DFT results

compound; case; theory; remark; result
am-SiO2 with a surface OH concentration of 4.1 per nm²; "C atom (in a molecule with no bond to the surface; bonded to O and 2 C; one of 2 alike) of intact adsorbed hexafluoroacetylacetone (enol), areal coverage of 0.69 per square nanometer"; PBEsol ΔSCF on r²SCAN+rVV10 geometries; "not checked against measurements; one small patch, and a learned potential made the glass; the surface is metastable, as it has a lower form"; relative C 1s binding energy (zero at C bonded to O and 2 C in Hhfac vapour, 1.31, 1.36 and 1.52 Å from the neighbouring heavy atoms) -0.63 eV
Ir(111) with one fcc-bound O atom per four top-layer Ir atoms (2×2 periodicity); C atom (bonded to O and 2 C) of intact adsorbed acetylacetone (enol), areal coverage of 0.98 per square nanometer; r²SCAN ΔSCF on r²SCAN+rVV10 geometries; "not checked against measurements; a bond of the surface opens"; "core-level C 1s binding-energy shift (relative to C bonded to O and 2 C in gaseous Hacac, 1.25, 1.43 and 1.50 Å from its heavy neighbours, after adding the adsorbate-free surface's work function) -1.46 eV; initial-state part of the C 1s shift (relative to C bonded to O and 2 C in gaseous Hacac, 1.25, 1.43 and 1.50 Å from its heavy neighbours, after adding the adsorbate-free surface's work function) 1.30 eV; final-state (screening) part of the C 1s shift (relative to C bonded to O and 2 C in gaseous Hacac, 1.25, 1.43 and 1.50 Å from its heavy neighbours, after adding the adsorbate-free surface's work function) -2.76 eV"
bare Ru(0001); C atom (bonded to H, O and 2 C) of intact adsorbed AlMe2(OiPr), coverage 0.99 per nm²; PBEsol ΔSCF on r²SCAN+rVV10 geometries; "not checked against measurements; at best metastable, as a reacted form is lower"; core-level C 1s binding-energy shift (relative to C bonded to H, O and 2 C in gaseous AlMe2(OiPr), after adding the adsorbate-free surface's work function) -0.71 eV
hydroxylated monoclinic HfO2 (-111) facet with 2.3 terminal OH and 2.3 μ-OH groups per nm²; "C atom (bonded to H, N and C; one of 2 alike) of intact adsorbed pyridine, areal coverage of 0.76 per square nanometer"; PBEsol ΔSCF on r²SCAN+rVV10 geometries; not checked against measurements; core-level C 1s binding-energy shift (relative to C bonded to H, N and C in gaseous pyridine) -0.04 eV
m-HfO2(001) between two Ti3AlC(001) contacts; "C atom (bonded to 6 Ti at 2.02 to 2.16 Å; 4.0 Å from the defect's centre; 2.0 Å into the electrode from the electrode's outer plane) at O on C's site (2.1 Å into the electrode from the electrode's outer plane) in a stack"; r²SCAN ΔSCF; "atoms' shifts narrowly missed their lab check; one small model of the interface; the stack's own moments are left out"; E_B(C 1s, with defect) − E_B(C 1s, same atom without defect) 0.04 eV
Si(100)-p(2×2) (clean, buckled dimers); C atom (bonded to O and Cr, and to Si of the surface) of intact adsorbed Cr(CO)6, areal coverage of 0.85 per square nanometer; HSE06 ΔSCF on r²SCAN+rVV10 geometries; "not checked against measurements; less sure, as electrons probably drifted into a level that the hole pulls down"; BE(C 1s) − BE(C 1s of C bonded to O and Cr in gaseous Cr(CO)6) -3.05 eV
clean RuAl(110) surface; "C atom (bonded to 3 H and C; one of 2 alike) of intact adsorbed SiH3(NEt2), areal coverage of 1.00 per square nanometer"; RPBE ΔSCF on r²SCAN+rVV10 geometries; "not checked against measurements; at best metastable, as a reacted form is lower"; core-level C 1s binding-energy shift (relative to C bonded to 3 H and C in gaseous SiH3(NEt2), after adding the adsorbate-free surface's work function) -0.96 eV
clean amorphous InGaZnO4; "C atom (in C5H5Mg; bonded to H, 2 C and Mg; one of 3 alike) of reacted MgCp2 (split into C5H5Mg (on O and Zn) and C5H5 (on In)), areal coverage of 0.86 per square nanometer"; PBEsol ΔSCF on r²SCAN+rVV10 geometries; "not checked against measurements; one small patch, and a learned potential made the glass; other products may be lower"; shift in carbon 1s binding energy from that of carbon bonded to H, 2 C and Mg in gaseous bis(cyclopentadienyl)magnesium 0.06 eV
bare monoclinic ZrO2(-111); "C atom (in C3H9Si; bonded to 3 H and Si; one of 3 alike) of reacted SiMe3(NHSiMe3) (split into C3H9Si (on O) and C3H10NSi (on Zr)), coverage 0.75 per nm²"; PBEsol ΔSCF on r²SCAN+rVV10 geometries; "not checked against measurements; other products may be lower"; core-level C 1s binding-energy shift (relative to C bonded to 3 H and Si in gaseous SiMe3(NHSiMe3)) -0.30 eV
pristine Pt(111); "C atom (in C8H10O2Ru; bonded to O and Ru, and to Pt of the surface; one of 2 alike) of the adsorbed product of the step Ru(dmbd)(CO)3 → Ru(dmbd)(CO)2* + CO* (dmbd = 2,3-dimethylbutadiene), areal coverage of 0.94 per square nanometer"; r²SCAN ΔSCF on r²SCAN+rVV10 geometries; "not checked against measurements; the program warned about the relaxation's electronic state; the product may have lower forms"; "C 1s core-level shift (work function of the adsorbate-free surface added) with respect to C bound to O and Ru in gaseous Ru(dmbd)(CO)3 -1.40 eV; initial-state part of the C 1s shift (relative to C bonded to O and Ru in gaseous Ru(dmbd)(CO)3, after adding the adsorbate-free surface's work function) 1.12 eV; final-state (screening) part of the C 1s shift (relative to C bonded to O and Ru in gaseous Ru(dmbd)(CO)3, after adding the adsorbate-free surface's work function) -2.52 eV"
bare CoSi2(111) slab whose topmost trilayer is Si–Co–Si; "C atom (bonded to 3 H and C; one of 2 alike) of intact adsorbed HNEt2, areal coverage of 0.91 per square nanometer"; PBEsol ΔSCF on r²SCAN+rVV10 geometries; "not checked against measurements; the hole is probably overscreened in this small cell"; core-level C 1s binding-energy shift (relative to C bonded to 3 H and C in gaseous HNEt2, after adding the adsorbate-free surface's work function) -0.06 eV
β-Si3N4(0001) with 6.0 F and 6.0 NH per nm²; "C atom (in C4H10AlO; bonded to 3 H and Al) of reacted AlMe2(OiPr) (split into C4H10AlFO (with F from the slab, on F) and CH3 (on Si)), areal coverage of 0.67 per square nanometer"; r²SCAN ΔSCF on r²SCAN+rVV10 geometries; "not checked against measurements; other products may be lower"; "ΔBE(C 1s) vs. C bonded to 3 H and Al in AlMe2(OiPr)(g) -0.77 eV; initial-state part of the C 1s shift (relative to C bonded to 3 H and Al in gaseous AlMe2(OiPr)) -0.06 eV; final-state (screening) part of the C 1s shift (relative to C bonded to 3 H and Al in gaseous AlMe2(OiPr)) -0.71 eV"
pristine W(110); "C atom (bonded to 3 H and N; one of 6 alike) of intact adsorbed HfCp(NMe2)3, areal coverage of 0.88 per square nanometer"; r²SCAN ΔSCF on r²SCAN+rVV10 geometries; not checked against measurements; "ΔE_B(C 1s) relative to gas-phase CpHf(NMe2)3 (C bound to 3 H and N), with Φ of the adsorbate-free surface added to the adsorbate's E_B -0.27 eV; initial-state part of the C 1s shift (relative to C bonded to 3 H and N in gaseous HfCp(NMe2)3, after adding the adsorbate-free surface's work function) 2.26 eV; final-state (screening) part of the C 1s shift (relative to C bonded to 3 H and N in gaseous HfCp(NMe2)3, after adding the adsorbate-free surface's work function) -2.53 eV"
clean TiN(100) surface; "C atom (bonded to H and 2 C; one of 4 alike) of intact adsorbed benzotriazole, areal coverage of 0.86 per square nanometer"; r²SCAN ΔSCF on r²SCAN+rVV10 geometries; not checked against measurements; "core-level C 1s binding-energy shift (relative to C bonded to H and 2 C in gaseous benzotriazole, 1.38 and 1.40 Å from its heavy neighbours, after adding the adsorbate-free surface's work function) -3.32 eV; initial-state part of the C 1s shift (relative to C bonded to H and 2 C in gaseous benzotriazole, 1.38 and 1.40 Å from its heavy neighbours, after adding the adsorbate-free surface's work function) -0.35 eV; final-state (screening) part of the C 1s shift (relative to C bonded to H and 2 C in gaseous benzotriazole, 1.38 and 1.40 Å from its heavy neighbours, after adding the adsorbate-free surface's work function) -2.97 eV"
clean AlN(10-10) surface; "C atom (in C2H5O; bonded to 3 H and C) of reacted EtOH (split into C2H5O (on Al) and H (on N)), areal coverage of 1.08 per square nanometer"; HSE06 ΔSCF on r²SCAN+rVV10 geometries; "not checked against measurements; other products may be lower"; core-level C 1s binding-energy shift (relative to C bonded to 3 H and C in gaseous EtOH) -1.00 eV
clean α-Al2O3(0001); "C atom (in C2H6N; bonded to 3 H and N; one of 2 alike) of the adsorbed product of the step SiMe2(NMe2)2 → SiMe2(NMe2)* + NMe2*, areal coverage of 0.73 per square nanometer"; HSE06 ΔSCF on r²SCAN+rVV10 geometries; "not checked against measurements; the product may have lower forms"; change in C 1s binding energy from that of C bonded to one N and 3 H in bis(dimethylamino)dimethylsilane vapour -1.40 eV